Relaxed structures from a DFT study of B on Si's site at the Frank partial of vacancy type in Si (Fd-3m)

They can include metastable forms and reference structures, such as a clean host or a free molecule. Learned potentials proposed many of the starting structures, and made any amorphous part.

The defect in the dipole's cell (BSi615, charge -1), relaxed in r2SCAN:
616
Lattice="21.269 -20.057 -2.2998 19.0102 20.057 1.6686 0 0 15.3992" pbc="T T T"
Si 31.87 -7.047 -0.557
Si 34.049 -6.047 -0.588
Si 34.055 -3.652 -0.614
Si 29.592 -3.133 -0.613
Si 36.291 -2.794 -0.622
Si 23.002 -13.383 -0.362
Si 23.032 -11.03 -0.366
Si 29.725 -10.59 -0.447
Si 25.261 -10.155 -0.395
Si 25.293 -7.794 -0.395
Si 20.735 -7.297 -0.357
Si 27.483 -6.786 -0.434
Si 20.727 -4.99 -0.351
Si 27.509 -4.407 -0.42
Si 22.927 -4.211 -0.36
Si 18.59 -1.133 -0.364
Si 18.444 -17.282 -0.34
Si 20.717 -16.527 -0.348
Si 20.745 -14.175 -0.342
Si 16.185 -13.326 -0.304
Si 16.197 -10.963 -0.296
Si 18.48 -10.343 -0.33
Si 18.496 -8.024 -0.336
Si 14.014 -6.884 -0.294
Si 14.032 -4.549 -0.328
Si 16.338 -4.17 -0.343
Si 22.749 -1.932 -0.288
Si 11.752 -9.72 -0.197
Si 11.725 -7.332 -0.164
Si 24.855 -1.107 -0.213
Si 7.347 -6.064 -0.084
Si 24.827 1.159 -0.116
Si 7.387 -3.647 -0.042
Si 9.656 -2.892 -0.047
Si 2.823 -0.393 0.043
Si 27.106 1.389 0.043
Si 7.311 0.432 0.132
Si 9.548 -0.351 0.242
Si 30.735 0.363 1.079
Si 32.97 -0.427 1.19
Si 30.737 -3.881 1.318
Si 32.919 -2.865 1.307
Si 13.175 -1.366 1.28
Si 39.71 -0.391 1.302
Si 37.464 0.389 1.278
Si 30.727 -6.314 1.369
Si 15.453 -1.136 1.436
Si 30.618 2.905 1.368
Si 32.888 3.652 1.363
Si 32.92 6.072 1.405
Si 26.375 -13.253 1.536
Si 26.404 -10.875 1.525
Si 28.585 -9.873 1.484
Si 28.619 -7.482 1.478
Si 24.125 -7.133 1.538
Si 26.311 -3.852 1.53
Si 15.43 1.13 1.532
Si 28.546 7.35 1.485
Si 28.512 9.738 1.518
Si 21.867 -17.293 1.574
Si 24.124 -16.491 1.568
Si 17.321 -14.128 1.613
Si 24.147 -14.126 1.56
Si 19.599 -13.424 1.588
Si 19.624 -11.085 1.59
Si 21.879 -10.314 1.564
Si 15.104 -10.099 1.638
Si 21.898 -7.981 1.563
Si 15.104 -7.754 1.625
Si 17.394 -7.244 1.592
Si 17.415 -4.945 1.582
Si 24.122 -4.805 1.555
Si 19.633 -4.226 1.577
Si 12.962 -3.655 1.595
Si 19.603 -1.919 1.57
Si 21.744 -1.146 1.633
Si 17.536 1.956 1.608
Si 26.255 6.908 1.618
Si 23.996 10.968 1.647
Si 24.085 13.326 1.637
Si 12.83 -10.65 1.71
Si 26.063 -1.565 1.717
Si 21.692 1.154 1.684
Si 17.362 4.235 1.681
Si 23.939 4.194 1.664
Si 12.781 4.429 1.741
Si 26.244 4.573 1.65
Si 19.559 5.016 1.673
Si 19.557 7.321 1.687
Si 15.008 7.818 1.72
Si 21.772 8.111 1.683
Si 15.077 10.176 1.732
Si 17.327 11.034 1.738
Si 17.301 13.384 1.682
Si 19.568 14.132 1.708
Si 19.578 16.493 1.685
Si 21.838 17.278 1.665
Si 8.409 -7.004 1.823
Si 10.652 -6.375 1.786
Si 10.659 -3.955 1.835
Si 23.833 1.924 1.788
Si 12.816 6.808 1.756
Si 10.578 10.604 1.768
Si 3.958 -3.597 1.91
Si 6.23 -2.828 1.899
Si 3.999 2.796 1.943
Si 10.699 3.149 1.933
Si 6.234 3.66 1.935
Si 6.247 6.057 1.909
Si 8.426 7.061 1.877
Si 21.667 10.44 1.872
Si 6.191 -0.407 2.028
Si 27.679 0.139 2.025
Si 3.96 0.401 1.978
Si 10.566 0.682 2.223
Si 29.716 -0.665 2.947
Si 12.606 -0.111 3.146
Si 34.087 0.401 3.141
Si 34.055 -3.652 3.234
Si 29.592 -3.133 3.237
Si 36.291 -2.794 3.225
Si 36.323 -0.399 3.19
Si 31.869 -7.047 3.292
Si 34.049 -6.048 3.258
Si 34.033 2.816 3.271
Si 36.304 3.564 3.26
Si 29.618 3.971 3.335
Si 31.864 7.017 3.347
Si 29.725 -10.589 3.402
Si 27.483 -6.787 3.416
Si 27.51 -4.408 3.43
Si 16.449 -1.901 3.381
Si 29.619 6.391 3.384
Si 18.445 -17.284 3.509
Si 20.717 -16.527 3.502
Si 20.745 -14.176 3.508
Si 23.002 -13.383 3.488
Si 16.185 -13.326 3.546
Si 23.032 -11.03 3.484
Si 18.48 -10.343 3.52
Si 25.261 -10.155 3.455
Si 18.496 -8.024 3.514
Si 25.293 -7.795 3.455
Si 20.735 -7.297 3.493
Si 20.727 -4.99 3.499
Si 14.032 -4.55 3.521
Si 16.337 -4.171 3.506
Si 22.927 -4.212 3.49
Si 18.59 -1.134 3.486
Si 18.54 1.166 3.537
Si 14.224 1.594 3.452
Si 25.162 7.78 3.545
Si 25.154 10.126 3.532
Si 27.431 10.665 3.459
Si 16.197 -10.963 3.555
Si 14.014 -6.885 3.556
Si 22.749 -1.932 3.562
Si 24.855 -1.107 3.638
Si 20.681 1.94 3.6
Si 27.314 3.677 3.576
Si 13.989 3.885 3.639
Si 20.65 4.245 3.593
Si 16.179 4.85 3.615
Si 22.865 4.971 3.588
Si 16.199 7.185 3.63
Si 22.871 7.267 3.579
Si 18.424 8.072 3.606
Si 18.671 10.418 3.602
Si 13.904 10.887 3.645
B 20.664 11.104 3.581
Si 20.681 13.167 3.581
Si 13.924 13.264 3.633
Si 16.154 14.128 3.609
Si 22.906 14.086 3.557
Si 16.166 16.491 3.602
Si 18.424 17.288 3.595
Si 11.751 -9.72 3.653
Si 11.725 -7.332 3.685
Si 24.828 1.159 3.735
Si 11.675 7.499 3.691
Si 11.72 9.889 3.686
Si 7.348 -6.064 3.763
Si 7.388 -3.646 3.804
Si 9.656 -2.891 3.8
Si 9.568 6.328 3.8
Si 2.823 -0.393 3.89
Si 0.578 0.386 3.865
Si 27.106 1.388 3.892
Si 7.37 2.872 3.861
Si 9.551 3.894 3.85
Si 7.311 0.432 3.976
Si 9.547 -0.351 4.09
Si 30.735 0.363 4.929
Si 32.97 -0.427 5.04
Si 13.175 -1.366 5.127
Si 39.712 -0.398 5.147
Si 37.466 0.387 5.126
Si 30.727 -6.314 5.218
Si 30.737 -3.882 5.168
Si 32.919 -2.865 5.156
Si 30.618 2.904 5.218
Si 32.888 3.652 5.213
Si 28.585 -9.873 5.333
Si 28.62 -7.482 5.328
Si 15.453 -1.136 5.285
Si 32.919 6.072 5.255
Si 28.546 7.35 5.334
Si 21.669 10.44 5.278
Si 21.866 -17.294 5.423
Si 24.124 -16.491 5.417
Si 24.147 -14.127 5.41
Si 19.599 -13.425 5.438
Si 26.376 -13.254 5.386
Si 19.624 -11.085 5.44
Si 26.404 -10.876 5.374
Si 21.88 -10.315 5.414
Si 21.898 -7.981 5.413
Si 17.393 -7.244 5.442
Si 24.125 -7.133 5.389
Si 17.415 -4.945 5.432
Si 24.122 -4.805 5.405
Si 19.633 -4.226 5.427
Si 26.311 -3.852 5.381
Si 12.961 -3.656 5.443
Si 19.603 -1.919 5.42
Si 15.429 1.13 5.382
Si 28.511 9.738 5.364
Si 24 10.968 5.436
Si 17.321 -14.128 5.462
Si 15.104 -10.099 5.488
Si 15.104 -7.754 5.475
Si 21.744 -1.146 5.483
Si 21.692 1.154 5.534
Si 17.535 1.956 5.456
Si 17.362 4.235 5.528
Si 23.939 4.194 5.513
Si 26.244 4.573 5.499
Si 19.559 5.016 5.519
Si 26.255 6.907 5.46
Si 19.557 7.321 5.516
Si 21.772 8.111 5.48
Si 15.078 10.177 5.546
Si 17.329 11.034 5.48
Si 24.086 13.327 5.462
Si 17.302 13.383 5.53
Si 19.568 14.132 5.465
Si 19.578 16.493 5.5
Si 21.837 17.278 5.505
Si 12.83 -10.65 5.56
Si 10.651 -6.375 5.635
Si 26.063 -1.565 5.568
Si 23.833 1.924 5.639
Si 12.781 4.429 5.586
Si 12.817 6.808 5.6
Si 15.008 7.818 5.557
Si 10.578 10.604 5.615
Si 8.407 -7.003 5.67
Si 10.658 -3.955 5.683
Si 6.245 -2.809 5.747
Si 8.426 7.061 5.726
Si 3.976 -3.564 5.756
Si 3.961 0.402 5.826
Si 3.999 2.797 5.792
Si 10.699 3.15 5.78
Si 6.234 3.66 5.783
Si 6.247 6.057 5.758
Si 6.197 -0.395 5.878
Si 27.68 0.138 5.876
Si 10.566 0.681 6.072
Si 29.717 -0.666 6.797
Si 36.324 -0.398 7.04
Si 12.604 -0.117 6.995
Si 34.087 0.401 6.991
Si 31.87 -7.047 7.141
Si 34.048 -6.048 7.107
Si 34.056 -3.652 7.083
Si 29.593 -3.134 7.087
Si 36.292 -2.793 7.074
Si 34.032 2.816 7.121
Si 36.304 3.564 7.109
Si 29.728 -10.59 7.25
Si 16.449 -1.9 7.231
Si 29.618 3.971 7.185
Si 29.618 6.392 7.233
Si 31.864 7.017 7.196
Si 23.002 -13.384 7.338
Si 23.033 -11.031 7.334
Si 25.263 -10.155 7.306
Si 25.293 -7.795 7.306
Si 20.735 -7.297 7.343
Si 27.484 -6.787 7.266
Si 20.726 -4.99 7.349
Si 27.51 -4.407 7.281
Si 22.927 -4.212 7.34
Si 18.59 -1.133 7.335
Si 14.22 1.587 7.301
Si 27.415 10.667 7.298
Si 18.443 -17.281 7.36
Si 20.718 -16.528 7.352
Si 20.746 -14.177 7.358
Si 16.184 -13.326 7.396
Si 16.196 -10.963 7.405
Si 18.479 -10.343 7.371
Si 18.495 -8.024 7.363
Si 14.013 -6.885 7.405
Si 14.031 -4.549 7.37
Si 16.337 -4.17 7.356
Si 22.748 -1.932 7.412
Si 18.54 1.168 7.385
Si 20.681 1.943 7.449
Si 27.313 3.678 7.425
Si 20.649 4.249 7.439
Si 22.859 4.992 7.426
Si 22.87 7.297 7.402
Si 25.165 7.778 7.39
Si 18.395 8.007 7.447
Si 25.131 10.122 7.354
Si 18.417 10.341 7.443
Si 20.674 11.087 7.356
Si 20.676 13.425 7.421
Si 22.954 14.129 7.398
Si 16.166 16.492 7.449
Si 18.429 17.275 7.43
Si 11.745 -9.719 7.499
Si 11.724 -7.331 7.534
Si 24.855 -1.108 7.488
Si 13.978 3.874 7.488
Si 16.166 4.828 7.463
Si 16.17 7.156 7.477
Si 11.678 7.5 7.537
Si 11.727 9.89 7.528
Si 13.916 10.887 7.478
Si 13.922 13.263 7.48
Si 16.149 14.129 7.452
Si 7.353 -6.059 7.613
Si 24.828 1.159 7.585
Si 9.569 6.329 7.649
Si 7.39 -3.641 7.655
Si 9.659 -2.889 7.651
Si 2.824 -0.388 7.741
Si 0.576 0.384 7.714
Si 27.106 1.389 7.742
Si 7.371 2.875 7.712
Si 9.553 3.896 7.699
Si 7.313 0.437 7.828
Si 9.549 -0.349 7.94
Si 30.735 0.363 8.779
Si 32.971 -0.427 8.89
Si 30.738 -3.882 9.018
Si 32.921 -2.866 9.006
Si 13.175 -1.368 8.977
Si 39.709 -0.386 9.002
Si 37.462 0.391 8.978
Si 30.728 -6.315 9.068
Si 15.453 -1.137 9.135
Si 30.617 2.905 9.068
Si 32.888 3.652 9.063
Si 32.919 6.072 9.105
Si 26.377 -13.254 9.236
Si 26.407 -10.875 9.225
Si 28.59 -9.874 9.184
Si 28.621 -7.483 9.178
Si 24.125 -7.133 9.238
Si 26.31 -3.851 9.231
Si 15.428 1.129 9.231
Si 28.545 7.351 9.182
Si 28.502 9.74 9.208
Si 21.867 -17.294 9.276
Si 24.125 -16.491 9.268
Si 17.32 -14.128 9.313
Si 24.148 -14.127 9.26
Si 19.599 -13.425 9.288
Si 19.625 -11.085 9.29
Si 21.88 -10.314 9.264
Si 15.099 -10.099 9.337
Si 21.898 -7.981 9.263
Si 15.103 -7.754 9.325
Si 17.393 -7.244 9.291
Si 17.414 -4.945 9.282
Si 24.122 -4.805 9.255
Si 19.632 -4.225 9.277
Si 12.962 -3.657 9.294
Si 19.602 -1.918 9.27
Si 21.744 -1.144 9.333
Si 17.535 1.953 9.307
Si 26.242 4.573 9.347
Si 26.255 6.908 9.31
Si 21.791 10.365 9.317
Si 24.073 10.974 9.309
Si 24.089 13.337 9.319
Si 12.822 -10.649 9.409
Si 26.063 -1.564 9.419
Si 21.692 1.156 9.383
Si 17.359 4.233 9.379
Si 23.935 4.206 9.354
Si 12.778 4.426 9.438
Si 19.558 5.013 9.369
Si 19.548 7.32 9.372
Si 15.001 7.812 9.411
Si 21.787 8.048 9.351
Si 15.037 10.172 9.412
Si 17.265 11.042 9.379
Si 17.287 13.393 9.38
Si 19.544 14.178 9.356
Si 19.568 16.528 9.365
Si 21.841 17.284 9.357
Si 8.408 -7.002 9.523
Si 10.652 -6.374 9.485
Si 10.659 -3.954 9.534
Si 23.83 1.933 9.484
Si 12.81 6.805 9.452
Si 10.583 10.604 9.461
Si 3.978 -3.558 9.609
Si 6.248 -2.807 9.598
Si 4 2.798 9.643
Si 10.696 3.149 9.631
Si 6.235 3.662 9.634
Si 6.248 6.058 9.608
Si 8.427 7.061 9.575
Si 6.198 -0.392 9.728
Si 27.679 0.14 9.726
Si 3.961 0.404 9.678
Si 10.566 0.681 9.922
Si 29.716 -0.665 10.647
Si 12.603 -0.118 10.845
Si 34.087 0.401 10.841
Si 34.056 -3.652 10.936
Si 29.593 -3.134 10.936
Si 36.292 -2.793 10.929
Si 36.324 -0.398 10.892
Si 31.87 -7.047 10.993
Si 34.048 -6.048 10.962
Si 34.032 2.816 10.971
Si 36.304 3.564 10.96
Si 29.616 3.973 11.034
Si 31.862 7.018 11.046
Si 29.728 -10.59 11.105
Si 27.484 -6.787 11.116
Si 27.51 -4.408 11.13
Si 16.448 -1.901 11.081
Si 29.617 6.394 11.084
Si 18.445 -17.284 11.209
Si 20.718 -16.527 11.202
Si 20.746 -14.175 11.208
Si 23.002 -13.383 11.188
Si 16.184 -13.325 11.245
Si 23.033 -11.03 11.183
Si 18.479 -10.343 11.219
Si 25.263 -10.155 11.154
Si 18.496 -8.023 11.213
Si 25.293 -7.795 11.155
Si 20.735 -7.297 11.192
Si 20.727 -4.989 11.198
Si 14.031 -4.55 11.221
Si 16.337 -4.17 11.206
Si 22.927 -4.21 11.189
Si 18.59 -1.134 11.185
Si 18.539 1.167 11.236
Si 14.22 1.585 11.152
Si 25.172 7.774 11.244
Si 25.161 10.118 11.232
Si 27.435 10.667 11.159
Si 16.195 -10.962 11.253
Si 14.013 -6.885 11.256
Si 22.748 -1.931 11.262
Si 24.853 -1.1 11.337
Si 20.681 1.941 11.299
Si 27.311 3.68 11.275
Si 13.976 3.872 11.339
Si 20.648 4.248 11.292
Si 16.165 4.825 11.315
Si 22.865 4.972 11.288
Si 16.165 7.152 11.33
Si 22.882 7.27 11.278
Si 18.391 8 11.306
Si 18.41 10.332 11.305
Si 13.895 10.888 11.344
Si 20.665 11.096 11.279
Si 13.917 13.265 11.332
Si 20.683 13.434 11.281
Si 16.144 14.134 11.309
Si 22.96 14.135 11.257
Si 16.163 16.497 11.301
Si 18.421 17.294 11.295
Si 11.745 -9.719 11.356
Si 11.723 -7.331 11.385
Si 24.824 1.168 11.434
Si 11.675 7.498 11.39
Si 11.714 9.889 11.385
Si 7.353 -6.06 11.466
Si 7.39 -3.641 11.507
Si 9.659 -2.89 11.502
Si 9.567 6.328 11.5
Si 2.824 -0.388 11.592
Si 0.576 0.384 11.57
Si 27.104 1.391 11.592
Si 7.37 2.875 11.563
Si 9.551 3.895 11.55
Si 7.313 0.437 11.679
Si 9.549 -0.349 11.79
Si 30.735 0.363 12.628
Si 32.97 -0.427 12.74
Si 13.175 -1.368 12.828
Si 37.466 0.387 12.829
Si 30.727 -6.314 12.919
Si 30.737 -3.881 12.868
Si 32.919 -2.865 12.857
Si 39.712 -0.398 12.858
Si 30.617 2.906 12.917
Si 32.887 3.652 12.913
Si 28.586 -9.873 13.034
Si 28.62 -7.482 13.028
Si 15.453 -1.137 12.985
Si 32.918 6.072 12.954
Si 28.545 7.351 13.036
Si 21.867 -17.293 13.124
Si 24.125 -16.491 13.118
Si 24.147 -14.126 13.11
Si 19.598 -13.424 13.137
Si 26.376 -13.253 13.086
Si 19.624 -11.085 13.139
Si 26.405 -10.875 13.074
Si 21.88 -10.314 13.113
Si 21.898 -7.981 13.112
Si 17.394 -7.243 13.141
Si 24.125 -7.133 13.087
Si 17.415 -4.945 13.131
Si 24.122 -4.805 13.104
Si 19.633 -4.225 13.127
Si 26.31 -3.85 13.079
Si 12.961 -3.657 13.144
Si 19.603 -1.918 13.12
Si 15.428 1.129 13.082
Si 28.503 9.74 13.074
Si 17.32 -14.128 13.161
Si 15.104 -10.099 13.187
Si 15.104 -7.753 13.175
Si 21.744 -1.144 13.183
Si 21.693 1.156 13.234
Si 17.535 1.953 13.157
Si 17.359 4.232 13.23
Si 23.935 4.206 13.222
Si 26.242 4.574 13.201
Si 19.558 5.013 13.222
Si 26.256 6.908 13.168
Si 19.548 7.32 13.231
Si 21.786 8.048 13.211
Si 21.791 10.365 13.23
Si 17.266 11.042 13.24
Si 24.073 10.974 13.171
Si 24.089 13.337 13.178
Si 17.287 13.393 13.232
Si 19.544 14.178 13.216
Si 19.568 16.528 13.219
Si 21.841 17.284 13.212
Si 12.83 -10.65 13.26
Si 10.651 -6.376 13.336
Si 26.063 -1.563 13.265
Si 23.831 1.933 13.341
Si 12.777 4.426 13.289
Si 12.81 6.805 13.304
Si 15.001 7.812 13.266
Si 15.037 10.172 13.266
Si 10.583 10.604 13.322
Si 8.406 -7.003 13.376
Si 10.657 -3.955 13.385
Si 6.245 -2.81 13.449
Si 8.427 7.061 13.428
Si 3.976 -3.564 13.462
Si 3.961 0.402 13.53
Si 4 2.797 13.493
Si 10.696 3.148 13.482
Si 6.235 3.66 13.485
Si 6.248 6.057 13.459
Si 6.198 -0.395 13.578
Si 27.679 0.14 13.574
Si 10.565 0.681 13.773
Si 29.716 -0.665 14.496
Si 36.323 -0.399 14.741
Si 12.603 -0.117 14.696
Si 34.087 0.402 14.69
Si 34.032 2.816 14.82
Si 36.304 3.564 14.809
Si 16.449 -1.9 14.931
Si 29.618 3.972 14.884
Si 29.618 6.392 14.935
Si 31.864 7.018 14.896
Si 14.22 1.586 15.002
Si 27.414 10.667 15.021
Si 18.54 1.168 15.087
Si 20.682 1.943 15.149
Si 27.313 3.679 15.126
Si 20.649 4.249 15.145
Si 22.859 4.992 15.149
Si 25.165 7.778 15.099
Si 25.131 10.122 15.111
Si 20.676 13.425 15.142
Si 22.954 14.129 15.116
Si 13.978 3.873 15.189
Si 16.166 4.828 15.166
Si 16.17 7.155 15.183
Si 22.87 7.297 15.154
Si 11.677 7.499 15.243
Si 18.395 8.006 15.164
Si 11.728 9.89 15.242
Si 18.416 10.34 15.166
Si 13.916 10.888 15.21
Si 20.674 11.087 15.202
Si 13.922 13.264 15.185
Si 16.149 14.13 15.165
Si 16.166 16.492 15.154
Si 18.429 17.275 15.159
Si 0.578 0.386 15.418
Si 7.37 2.872 15.414
Si 9.552 3.894 15.401
Si 9.569 6.328 15.351
